## O7TeZn4 (F-43m)
r²SCAN results
magnetization M: 0.0 μ_B/atom

## Ru4Te7Se (R3)
r2SCAN+rVV10 results
magnetization M: 0.0 μ_B/atom

## AlCa2LiMg12Ni4O20 (Cm)
r2SCAN+U+rVV10 results
magnetization M: 0.0 μ_B/atom

## FNbO3Sn (Pna2_1)
r²SCAN results
magnetization M: 0.0 μ_B/atom

## Al2MgS2Te2 (P-3m1)
r2SCAN+rVV10 results
magnetization M: 0.0 μ_B/atom

## Ga2Se3TeZn (P1)
r2SCAN+rVV10 results
magnetization M: 0.0 μ_B/atom

## Hf29InN40 (C2/m)
r²SCAN results
magnetization M: 0.0 μ_B/atom

## C3Hf2In3O2Sc7Sr2 (P4mm)
r²SCAN results
magnetization M: 0.0 μ_B/atom

## NaO6SiSrTa (F-43m)
HSE06 results
magnetization M: 0.0 μ_B/atom

## Be2N2Zn (R-3m)
r²SCAN results
magnetization M: 0.0 μ_B/atom

## Mg7O10Zn3 (Cmmm)
HSE06 results
magnetization M: 0.0 μ_B/atom

## AgSbS2 (Pnma)
r2SCAN+rVV10 results
magnetization M: 0.0 μ_B/atom

## NaSbTe2 (R-3m)
r2SCAN+rVV10 results
magnetization M: 0.0 μ_B/atom

## In3Se11W4 (P321)
vdW-DF3-opt2 results
magnetization M: 0.0 μ_B/atom

## CsN36Nb5Si18W4 (Cm)
r²SCAN results
remark: the magnetic order is undecided
magnetization M: 0.0 μ_B/atom

## YScCu4 (F-43m)
r²SCAN results
magnetization M: 0.0 μ_B/atom

## CoTa2F12·2H2O (P-1)
r2SCAN+rVV10 results
remark: the magnetic order is undecided
magnetization M: 0.1 μ_B/atom

## 2H-AlCuO2
HSE06 results
magnetization M: 0.0 μ_B/atom

## Hf2Te2Ti (I4/mmm)
r2SCAN+D4 results
remark: the magnetic order is undecided
magnetization M: 0.0 μ_B/atom

## La9Rh2Te7 (Immm)
r2SCAN+rVV10 results
magnetization M: 0.0 μ_B/atom

## C2HfV2 (R-3m)
r²SCAN results
magnetization M: 0.0 μ_B/atom

## α-Bi2O3 (P2_1/c)
r2SCANh results
magnetization M: 0.0 μ_B/atom

## MgRh3Be (Pm-3m)
r2SCAN+rVV10 results
magnetization M: 0.0 μ_B/atom

## LaAlTeO6 (P-31c)
r²SCAN results
magnetization M: 0.0 μ_B/atom